At the HSE06 on r2SCAN geometries level, an O atom (bonded to 3 Ga; 2.69 Å from the defect) at an O vacancy holding one H (charge -1; as H on metal; the missing O was bonded to 1 In and 2 Ga; nearest metals Ga at 1.4 Å, Ga at 1.6 Å, In at 2.4 Å, Ga at 2.9 Å and Ga at 3.4 Å) in amorphous In-Ga oxide (In:Ga = 1:5) (remark: such values missed their lab check; a learned potential made the glass; metals trap two of the electrons, and in HSE06 such forms are almost never as stable as charge +1) shows an electric quadrupole coupling constant C_Q of the O-17 nucleus of 5.90 MHz.
According to PBE0-D4//rev-vdW-DF2, Al(C5H7O2)3(cr) (molecular solid, P21/c, 12 f.u. per primitive cell) (remark: the same calculation in rev-vdW-DF2 missed its lab check on differences between like compounds) has a ΔE_sub (static, no vibrations) of 126.6 kJ/mol, a latent heat of sublimation at 298 K, estimated by subtracting 2RT from the static energy of 121.6 kJ/mol and a van der Waals (D4) contribution to the static-lattice sublimation energy of 136.5 kJ/mol.
At the r2SCAN on HSE06 geometries level, Be on Al's site next to a vacancy of Al in wurtzite AlN (P63mc) (charge -1, spin 3/2, about Cs symmetry, nucleus: N with 3 Al at 1.85 to 1.86 Å, 3.47 Å from the atom with the most spin, mean of 2 alike) (remark: a state with opposed spins is lower; the ground state is unsure) shows a quadrupolar coupling constant CQ for nitrogen-14 of 3.48 MHz and a Voronoi atomic spin population ρ of 0.541 electrons.
At the r2SCAN molecular dynamics level, one impact of a neutral 25 eV Ar atom on clean (100) surface of aluminum (θ = 0° from the surface normal, impact parameters b1 = 1.06 Å and b2 = 1.96 Å (both top-layer Al), T_slab = 0 K, depth = 0 at the topmost host atom, negative above) (remark: one trajectory, not a mean) shows a ΔPE at 326.5 fs of 5.67 eV.
At the r²SCAN level, amorphous Ti38B25N37 with one Ti atom replaced by Sn (averaged over the different sites) (remark: a learned potential made the glass) shows a net atomic charge of Sn from Bader analysis of 0.82 e, a volume assigned to tin by Bader partitioning of the charge density of 18.2 Å3, a magnetic moment of the tin atom, m(Sn) of 0 μB and a first-neighbour distance of the Sn atom of 2.17 Å.
At the r²SCAN level, Mg on Al's site next to interstitial Cu in α-Al2O3 (R-3c) (in its lowest form at each charge) (remark: not checked against measurements) shows a relaxation volume for q = +1, EF at the VBM of 13.7 Å3 and a relaxation volume for q = +1, EF at the CBM of 21.7 Å3.
At the ωB97X-D3(BJ) level, gaseous Ti(CH3S)Br3 shows a dipole moment of 2.30 D.
At the r2SCAN+rVV10//rev-vdW-DF2 level, the reaction Si2H6* → 2 SiH3* on Si-terminated tetragonal MoSi2(112) precovered with 2.4 (CH3)3CN per nm² (1.65 nm² cell) (remark: the same calculation in rev-vdW-DF2 missed its lab check on clean surfaces' barriers; the clean surface's cell may differ in width) shows a ΔETS relative to the clean surface (gas-phase reference for both) of 0.77 eV.
At the r2SCAN + one-dimensional multiphonon theory with HSE06 coupling level, an O-site vacancy complexed with a substitutional Si impurity at the Hf site (V_O–Si_Hf) in HfZrO4 (Pc, monoclinic) (O position, neighbour shell 2 Hf + 1 Zr averaging 2.11 Å, spin moment 1 μB at q = +1, 0 μB at q = 0, metastable at q = +1) (remark: it has rearranged away from the named sites; one charge is never the lowest (negative U); the host also self-traps holes; such values missed their lab check badly, and real capture can be far faster) shows a direct multiphonon hole capture cross-section at 300 K, charge state 0 of 6.2e-17 cm².
According to r2SCAN with HSE06 band edges + a hydrogenic model with r2SCAN's band mass, Cu at an interstitial site (Cu_i) in orthorhombic MgZnO2 (Pmc21, orthorhombic) (atomically ordered alloy, growth limit most favourable to defect formation, copper chemical potential of 0 eV measured from the element) (remark: a lower state may be missing; not checked against measurements) has a defect formation energy of the 0 charge state for EF at the valence band edge of 3.98 eV.
According to LAK on r2SCAN geometries, an O atom (bonded to 2 In and 2 Zn; 2.85 Å from the defect) (the higher in coupling of 2 such) at an O vacancy with two H 4.1 and 4.2 Å away (charge 0; as two H on metals; the missing O was bonded to 4 In; the metals nearest to the vacant site are In at 2.3 Å, In at 2.6 Å, In at 2.6 Å, In at 2.8 Å and Zn at 3.0 Å) in amorphous In-Zn oxide (In:Zn = 1:2) (remark: such values missed their lab check; a learned potential made the glass) has an electric quadrupole coupling constant C_Q of the O-17 nucleus of 2.72 MHz.
According to r2SCAN+rVV10, the reaction N-H* + Ta(NMe2)5 → N-Ta(NMe2)4* + HNMe2 (first ligand exchange) on TiN(111) where the next N layer is entirely NH (0.93 nm² surface cell) has a r(Ta-N), bond formed, in the product geometry of 1.99 Å.
At the HSE06 level, H at an interstitial site complexed with a substitutional La impurity at the Hf site (H_i–La_Hf) in ferroelectric orthorhombic HfO2 (charge +1, spin 1/2, about C1 symmetry, nucleus: O with 1 O at 2.07 Å, 2 Hf at 2.09 to 2.11 Å and 1 La at 2.30 Å, with the most spin) (remark: a lower, rearranged state exists; the electron may be partly the host's own) shows a principal component of A(¹⁷O) with the smallest absolute value of 25.8 MHz, an intermediate-magnitude principal value of the ¹⁷O hyperfine tensor of 26.7 MHz, a largest-magnitude principal value of the ¹⁷O hyperfine tensor of -233 MHz and a core-polarization contribution to the ¹⁷O isotropic hyperfine coupling constant of 74.3 MHz.
According to HSE06 on r2SCAN+rVV10 geometries, zinc-blende-type ZnO alloyed with Li and Al at cation fractions of 8.33% and 8.33%, respectively (fully relaxed, single Zn40Li4Al4O48 SQS) (remark: not checked against measurements) has an energy referenced to the wurtzite polymorph of 2.4 meV per formula unit.
At the r²SCAN level, the 15 O atoms (those within 4 Å of the defect) at an O vacancy holding one H (charge -1; as H on metal; the missing O was bonded to 1 Ga and 3 Zn; nearest metals Zn at 1.5 Å, Ga at 1.7 Å, Zn at 2.0 Å, Zn at 2.3 Å and Ga at 3.5 Å) in amorphous In-Ga-Zn oxide (In:Ga:Zn = 1:3:6) (remark: not checked against measurements; a learned potential made the glass; metals trap two of the electrons, and in HSE06 such forms are almost never as stable as charge +1; without the cell's charged background, about 0.2 eV higher per unit of positive charge) shows an average initial-state O 1s core-level binding energy shift relative to the same atoms in the defect-free structure of -0.18 eV.
At the r2SCAN+rVV10//rev-vdW-DF2 level, SiCl4 on Si-terminated NbSi2(10-12) with 16.3 F atoms per nm² preadsorbed (surface cell area 1.53 nm²) (remark: the same calculation in rev-vdW-DF2 missed its lab check on clean surfaces; the surface itself rearranges; the layer rearranges into a lower form than its reference; the layer has a lower arrangement that the search missed; may include a further rebuilding of the surface) shows an adsorbate binding energy (negative = attractive) of -0.37 eV and an adsorption energy penalty vs. the clean surface (positive = weaker binding) of 0.05 eV.
At the rev-vdW-DF2 level, AlI3 adsorbed on the CH3-precovered Al-terminated Al3Ti(110) surface (8.6 CH3/nm²) (surface cell area 1.4 nm²) (remark: the layer has a lower arrangement that the search missed; the layer is metastable) shows a max. Al-I bond length (adsorbate) of 2.54 Å.
According to r²SCAN, a Ga atom (bonded to 5 O; to 4 O without the defect; 3.97 Å from the defect) at interstitial H (charge -1; as a hydroxyl; nearest metals In at 2.4 Å, Ga at 2.5 Å, In at 2.8 Å, In at 2.8 Å and In at 3.2 Å) in amorphous 2:1:1 indium-gallium-zinc oxide (remark: not checked against measurements; a learned potential made the glass; it may ionize in a larger cell; metals trap two of the electrons, and in HSE06 such forms are almost never as stable as charge +1; includes a lasting rearrangement of the glass; without the cell's charged background, about 0.2 eV higher per unit of positive charge; with the core hole its sign may differ) has a ΔEB(Ga 1s, initial state) with respect to the pristine-film Ga average of 0.02 eV and an initial-state gallium 1s core-electron binding energy minus that of the same atom without the defect of -0.10 eV.
At the r2SCAN-D4//ωB97X-D3(BJ) level, the product complex of the gas-phase protolysis W((CH3)3CN)2(N(CH3)2)2 + HI → W((CH3)3CN)2(N(CH3)2)I + HN(CH3)2 (spin singlet) (remark: not checked against measurements) shows a relative enthalpy ΔH at 298 K (isolated reactants taken as zero) of -125.6 kJ/mol.
According to HSE06-D3(BJ)//r2SCAN+rVV10 with a ωB97M-V cluster correction, the etch step (*O)2SiF2 + HF(g) + H2O(g) → (*O)SiF3 + *OH + H2O(g) (HF breaking the Si-O back bond, with H2O as the proton's relay; once the site has reacted with 1 HF) on α-cristobalite SiO2(101) with 4.9 NH2 per nm² (1.63 nm² cell) (remark: r2SCAN+rVV10 missed its lab check on barriers; the surface is metastable, as it has a lower form) has an intrinsic activation barrier (referenced to the adsorbed reactants) of 1.27 eV, a transition-state energy minus the sum of the isolated reactant energies of 0.07 eV and a reverse activation energy relative to the adsorbed products of 0.86 eV.
According to r2SCAN+rVV10, a single osmium atom on the (111) face of copper has a distance to the closest Cu atom at the transition state for the easiest surface hop of 2.38 Å, a transition-state height above the clean surface's topmost atom, for the lowest-barrier hop of 1.82 Å, a Bader charge at the saddle point for the most favorable hop of -0.12 e and an adatom spin moment magnitude (Hirshfeld) at the lowest-barrier hopping saddle point of 2.68 μB.
According to r²SCAN, an In atom (bonded to 5 O; 3.20 Å from the defect) at interstitial H (charge -1; as a hydroxyl; nearest metals Ga at 2.3 Å, Ga at 2.6 Å, Zn at 2.6 Å, Ga at 2.7 Å and In at 2.9 Å) in amorphous 3:2:1 indium-gallium-zinc oxide (remark: not checked against measurements; a learned potential made the glass; it may ionize in a larger cell; metals trap two of the electrons, and in HSE06 such forms are almost never as stable as charge +1; without the cell's charged background, about 0.2 eV higher per unit of positive charge; with the core hole its sign may differ) has a ΔEB(In 1s, initial state) with respect to the pristine-film In average of 0.13 eV and an initial-state indium 1s core-electron binding energy minus that of the same atom without the defect of -0.01 eV.
According to HSE06 ΔSCF on r2SCAN+rVV10 geometries, a C atom (bonded to H and 2 C, and to C of the surface; one of 3 alike) of intact adsorbed pyridine on diamond(100)-2×1, clean, symmetric-dimer model (at a coverage of 0.99/nm²) has a binding energy Eb of the carbon 1s level with respect to the vacuum level of the surface without adsorbates (calibrated to one measured line) of 290.63 eV and a C 1s BE shift from the substrate signal of -0.37 eV.
According to r2SCAN+rVV10, the reaction Ge-Se + HCl → Ge-Cl + H-Se of one molecule with one Ge-Se bond in GeSe in the amorphous state (mean value for 3 representative bonds) (remark: barely checked against measurements; a learned potential made the glass; probably about 0.2 eV too low, to judge by coupled cluster on molecules; many such bonds gave no path; at some sites the attacked bond doesn't fully break; at some sites a higher saddle may lie on the way) has an energy of the activated complex relative to the free gas and the bare glass of 1.01 eV and a reaction barrier measured from the molecule's most stable state beside the bond of 0.86 eV.
According to r2SCAN+rVV10//rev-vdW-DF2, adsorbed SiH2I2 → adsorbed SiH2I + adsorbed I on Ni/Si-terminated NiSi(111) bearing 1.9 acac ligands per nm² (1.54 nm² cell, acac: acetylacetonate) (remark: not checked against measurements) has a ΔEr (each adsorbed species calculated separately) of -1.57 eV.
According to r2SCAN on r2SCAN+rVV10 geometries, a C atom (in C2H6Ga; bonded to 3 H and Ga; one of 2 alike) of reacted GaMe3 (split into C2H6BrGa (with Br from the slab, with no bond to the surface) and CH3 (on Si)) on dimerized Si(100) (2×1) with a monolayer of Br, one on each dimer atom (at a coverage of 0.85/nm²) (remark: other products may be lower) has a Q_Bader of C (ground state) of -0.43 e, a Bader charge of C with the core hole (hole charge included) of -1.24 e and a Bader electrons gained by the adsorbate upon core-hole creation (overestimates the charge transfer) of 0.21.
At the HSE06 on r2SCAN geometries level, an O atom (bonded to 3 Ga at 1.83 to 2.01 Å) in Ga2O3 in the amorphous state (defect-free quenched configuration #5) (remark: such values missed their lab check; a learned potential made the glass) shows an electric quadrupole coupling constant C_Q of the O-17 nucleus of 6.03 MHz.
At the r2SCAN ΔSCF level, an O-site vacancy complexed with a substitutional Zr impurity at the Sc site (V_O–Zr_Sc) in cubic Sc2O3 (Ia-3, cubic) (charge +1, on the Sc site with 6 O at 2.08 to 2.16 Å, atom: O with 1 Zr at 2.09 Å and 3 Sc at 2.12 to 2.18 Å, 2.1 Å from the defect) (remark: such values missed their lab check) shows an O 1s XPS chemical shift relative to the defect-free host of 0.50 eV, an initial-state term of ΔEB(O 1s) (defective minus perfect crystal) of 0.60 eV and a final-state term of the O 1s CLS (referenced to the defect-free bulk) of -0.10 eV.
At the ωB97X-D3(BJ) level, gaseous W(CH3O)2Br3 shows a dipole moment of 3.44 D.
At the r2SCAN on HSE06 geometries level, a Mg-site vacancy complexed with a substitutional F impurity at the O site (V_Mg–F_O) in cubic MgO (Fm-3m, cubic) (charge +1, spin 1, about Cs symmetry, nucleus: O with 6 Mg at 2.08 to 2.14 Å, 5.11 Å from the atom with the most spin, mean of 2 alike) (remark: HSE06, which gave the structure, may spread the hole too far; in a test radical the isotropic part was over 25% off the all-electron value) shows an isotropic ¹⁷O HFCC of -1.85 MHz and an A_dip(¹⁷O) (A∥ = A_iso + 2A_dip) of -2.86 MHz.
At the HSE06+D3(BJ)//r2SCAN+rVV10 level, In_4 on bare wz-ZnO(10-10) (unreacted on the surface) (remark: the same calculation in r2SCAN+rVV10 missed its lab check) shows a relative energy of the upright or heaped isomer with respect to the flat-lying isomer of 0.91 eV.
At the rev-vdW-DF2//r2SCAN+rVV10 level, the etch step *TiF + HCl(g) → *TiF-Cl + H (on 1 O) (HCl splitting its H-Cl bond) on fluorinated rutile TiO2(110) surface with 5.2 terminal and 5.2 bridging F atoms per nm² (1.15 nm² surface cell) (remark: not checked against measurements; sensitive to the slab's thickness; the surface is metastable, as it has a lower form) shows an adsorption energy of the unreacted molecule (negative = exothermic) of -0.17 eV and a reaction energy relative to the separated reactants of 1.12 eV.